First-principles data

A C atom (bonded to 3 H and C; one of 2 alike) of intact adsorbed iPrOH on bare (-111) surface of monoclinic HfO2 (adsorbed at a surface density of 0.76 × 10¹⁴ per cm²) was studied in r²SCAN on r²SCAN+rVV10 geometries, where its ground-state q_Bader(C) equals -0.01 e, its Bader charge on C in the core-hole state, including the charge of the hole equals -1.10 e, its adsorbate Bader electron gain in the core-hole state (overstates charge transfer) equals 0.10 and its CLS_max − CLS_min for C 1s over like atoms (initial state) equals 0.13 eV.
Within r²SCAN on r²SCAN+rVV10 geometries, a C atom (in C6H17HfN2Se; bonded to 2 H, N and C; one of 2 alike) of the adsorbed product of the step O-Hf(NEtMe)3* + H2Se → O-Hf(NEtMe)2(SeH)* + HNEtMe (earlier: Hf(NEtMe)4 binds at O-H and loses NEtMe as HNEtMe) on α-cristobalite SiO2(101) with 4.9 single silanols per nm² (coverage 0.61 per nm²) (remark: the product may have lower forms) is found to have a ground-state q_Bader(C) of 0.40 e, a Bader charge on C in the core-hole state, including the charge of the hole of -0.73 e and an adsorbate Bader electron gain in the core-hole state (overstates charge transfer) of 0.07.
A C atom (in C4H13N2Si; bonded to 3 H and N; one of 4 alike) of the adsorbed product of the step O-H* + SiH(NMe2)3 → O-SiH(NMe2)2* + HNMe2 on hydroxylated α-Al2O3(0001) (15.3 bridging OH/nm²) (adsorbed at a surface density of 0.73 × 10¹⁴ per cm²) was studied in r²SCAN on r²SCAN+rVV10 geometries (remark: the product may have lower forms), where its ground-state q_Bader(C) equals 0.34 e, its Bader charge on C in the core-hole state, including the charge of the hole equals -0.76 e, its adsorbate Bader electron gain in the core-hole state (overstates charge transfer) equals 0.10 and its CLS_max − CLS_min for C 1s over like atoms (initial state) equals 0.14 eV.
Within r²SCAN on r²SCAN+rVV10 geometries, a C atom (in C4F4; bonded to 2 F and C, and to O of the surface) of reacted hexafluorobutadiene (split into C4F4 (on O and Zr) and 2 × F (on Zr)) on bare (-111) surface of monoclinic ZrO2 (adsorbed at a surface density of 0.75 × 10¹⁴ per cm²) (remark: other products may be lower) is found to have a ground-state q_Bader(C) of 1.64 e, a Bader charge on C in the core-hole state, including the charge of the hole of 0.59 e and an adsorbate Bader electron gain in the core-hole state (overstates charge transfer) of 0.82.
Within r²SCAN on r²SCAN+rVV10 geometries, a C atom (in CH3; bonded to 3 H, and to Ir of the surface) of the adsorbed product of the step Pt(MeCp)Me3 → Pt(MeCp)Me2* + Me* on bare Ir(111) (coverage 0.98 per nm²) (remark: the product may have lower forms) is found to have a ground-state q_Bader(C) of -0.15 e, a Bader charge on C in the core-hole state, including the charge of the hole of -1.10 e and an adsorbate Bader electron gain in the core-hole state (overstates charge transfer) of 0.80.
A C atom (bonded to 2 H and 2 C; one of 2 alike) of intact adsorbed Ru(EtCp)2 on bare Mo(110) (coverage 0.89 per nm²) was studied in r²SCAN on r²SCAN+rVV10 geometries (remark: partly dissociated, with a bond stretched by over 18%), where its ground-state q_Bader(C) equals 0.07 e, its Bader charge on C in the core-hole state, including the charge of the hole equals -1.08 e and its adsorbate Bader electron gain in the core-hole state (overstates charge transfer) equals 0.72.
A C atom (bonded to 2 H and 2 C; one of 2 alike) of intact adsorbed 3-hexyne on H-covered Ru(0001) (θ = 1 ML, fcc sites) (adsorbed at a surface density of 0.99 × 10¹⁴ per cm²) was studied in r²SCAN on r²SCAN+rVV10 geometries (remark: at best metastable, as a reacted form is lower; a bond of the surface opens), where its ground-state q_Bader(C) equals 0.08 e, its Bader charge on C in the core-hole state, including the charge of the hole equals -1.08 e, its adsorbate Bader electron gain in the core-hole state (overstates charge transfer) equals 0.56 and its CLS_max − CLS_min for C 1s over like atoms (initial state) equals 0.19 eV.
Within r²SCAN on r²SCAN+rVV10 geometries, a C atom (in C6H16HfN2; bonded to 3 H and N; one of 2 alike) of the adsorbed product of the step O-H* + O-Hf(NEtMe)3* → (O)2Hf(NEtMe)2* + HNEtMe (earlier: Hf(NEtMe)4 binds at O-H and loses NEtMe as HNEtMe) on hydroxyl-terminated hexagonal La2O3(0001) with a surface OH density of 10.0 nm⁻² (adsorbed at a surface density of 0.83 × 10¹⁴ per cm²) (remark: one of several forms of this termination; the surface is metastable, as it has a lower form; the product may have lower forms) is found to have a ground-state q_Bader(C) of 0.34 e and a CLS_max − CLS_min for C 1s over like atoms (initial state) of 0.25 eV.
Within r²SCAN on r²SCAN+rVV10 geometries, a C atom (bonded to 3 H and C) of intact adsorbed EtOH on clean TiN(100) (adsorbed at a surface density of 0.86 × 10¹⁴ per cm²) (remark: the hole is probably overscreened in this small cell) is found to have a Bader charge on C in the core-hole state, including the charge of the hole of -1.17 e and an adsorbate Bader electron gain in the core-hole state (overstates charge transfer) of 0.59.
Within r²SCAN on r²SCAN+rVV10 geometries, a C atom (bonded to H, C and N; one of 2 alike) of intact adsorbed imidazole on chlorine-passivated Si(100)-2×1 surface with a single Cl on every dimer atom (adsorbed at a surface density of 0.85 × 10¹⁴ per cm²) (remark: a bond of the surface opens; less sure, as electrons probably drifted into a level that the hole pulls down) is found to have a Bader charge on C in the core-hole state, including the charge of the hole of -0.78 e and an adsorbate Bader electron gain in the core-hole state (overstates charge transfer) of 0.24.
A C atom (bonded to 3 H and N; one of 6 alike) of intact adsorbed Sn(NMe2)4 on clean RuAl(110) (adsorbed at a surface density of 1.00 × 10¹⁴ per cm²) was studied in r²SCAN on r²SCAN+rVV10 geometries (remark: partly dissociated, with a bond stretched by over 18%; at best metastable, as a reacted form is lower), where its ground-state q_Bader(C) equals 0.34 e, its Bader charge on C in the core-hole state, including the charge of the hole equals -0.76 e, its adsorbate Bader electron gain in the core-hole state (overstates charge transfer) equals 0.57 and its CLS_max − CLS_min for C 1s over like atoms (initial state) equals 0.07 eV.
Within r²SCAN on r²SCAN+rVV10 geometries, a C atom (in CH3; bonded to 3 H, and to Si of the surface) of reacted CH4 (split into CH3 (on Si) and H (on N)) on bare (0001) β-Si3N4 (adsorbed at a surface density of 0.67 × 10¹⁴ per cm²) (remark: the surface is metastable, as it has a lower form; other products may be lower) is found to have a ground-state q_Bader(C) of -0.71 e, a Bader charge on C in the core-hole state, including the charge of the hole of -1.42 e and an adsorbate Bader electron gain in the core-hole state (overstates charge transfer) of 0.24.
Within r²SCAN on r²SCAN+rVV10 geometries, a C atom (in C4H10Ga; bonded to 2 H, C and Ga; one of 2 alike) of reacted GaEt3 (split into C4H10Ga (on Al and Ni) and C2H5 (on Al and Ni)) on clean NiAl(110) (adsorbed at a surface density of 1.08 × 10¹⁴ per cm²) (remark: other products may be lower) is found to have a ground-state q_Bader(C) of -0.30 e, a Bader charge on C in the core-hole state, including the charge of the hole of -1.17 e and an adsorbate Bader electron gain in the core-hole state (overstates charge transfer) of 0.62.
A C atom (in C3H9Si; bonded to 3 H and Si; one of 3 alike) of reacted SiHMe3 (split into C3H9Si (on Co) and H (on Co)) on clean Co(0001) surface (adsorbed at a surface density of 1.19 × 10¹⁴ per cm²) was studied in r²SCAN on r²SCAN+rVV10 geometries (remark: other products may be lower), where its ground-state q_Bader(C) equals -0.76 e, its Bader charge on C in the core-hole state, including the charge of the hole equals -1.41 e, its adsorbate Bader electron gain in the core-hole state (overstates charge transfer) equals 0.50 and its CLS_max − CLS_min for C 1s over like atoms (initial state) equals 0.08 eV.
A C atom (bonded to H, 2 C and Ru, and to Rh of the surface) of intact adsorbed Ru(EtCp)2 on bare Rh(111) (coverage 1.01 per nm²) was studied in r²SCAN on r²SCAN+rVV10 geometries (remark: partly dissociated, with a bond stretched by over 18%), where its ground-state q_Bader(C) equals -0.16 e, its Bader charge on C in the core-hole state, including the charge of the hole equals -1.22 e and its adsorbate Bader electron gain in the core-hole state (overstates charge transfer) equals 0.82.
Within r²SCAN on r²SCAN+rVV10 geometries, a C atom (in C2H6Ga; bonded to 3 H and Ga; one of 2 alike) of reacted GaMe3 (split into C2H6Ga (on Ge) and CH3 (on Ge)) on bare Ge(100), with buckled dimers (p(2×2)) (coverage 0.78 per nm²) (remark: other products may be lower) is found to have a ground-state q_Bader(C) of -0.46 e, a Bader charge on C in the core-hole state, including the charge of the hole of -1.23 e, an adsorbate Bader electron gain in the core-hole state (overstates charge transfer) of 0.35 and a CLS_max − CLS_min for C 1s over like atoms (initial state) of 0.05 eV.
Within r²SCAN, the C-N interstitial pair in CuAl2 (space group I4/mcm, #140) (theta-phase structure, 96 sites per supercell, 2.78 Å from each other, 2 bridging host atoms, aluminum coordination 4-fold at C and 4-fold at N) (remark: leaves out electrons at density maxima between the atoms) is found to have a net Bader charge of carbon of -2.52 e and a net Bader charge of nitrogen of -2.38 e.
Within r²SCAN on r²SCAN+rVV10 geometries, a C atom (bonded to O, and to O and Ga of the surface) of intact adsorbed CO on amorphous InGaZnO4 with a surface OH density of 6.9 nm⁻² (adsorbed at a surface density of 0.86 × 10¹⁴ per cm²) (remark: one small patch, and a learned potential made the glass; the surface is metastable, as it has a lower form; at best metastable, as a reacted form is lower; a bond of the surface opens; less sure, as electrons probably drifted into a level that the hole pulls down) is found to have a Bader charge on C in the core-hole state, including the charge of the hole of 0.48 e and an adsorbate Bader electron gain in the core-hole state (overstates charge transfer) of 1.06.
Within r²SCAN on r²SCAN+rVV10 geometries, a C atom (in CHO2; bonded to H and 2 O) of reacted HCOOH (split into CHO2 (on Ta) and H (on N)) on bare cubic TaN(100), distorted (coverage 0.65 per nm²) (remark: the thin slab distorts; the surface is metastable, as it has a lower form; other products may be lower) is found to have a ground-state q_Bader(C) of 1.65 e, a Bader charge on C in the core-hole state, including the charge of the hole of 0.36 e and an adsorbate Bader electron gain in the core-hole state (overstates charge transfer) of 1.06.